Simulation summary

* CdZn5TeS2Se3 (Cm, no. 8): GGA-PBE (remark: doubtful: it includes the strain energy of another functional's geometry) mixing energy relative to CdZn5S3Se3 and CdZn5Te3Se3 in the Cm structure 14.56 meV atom⁻¹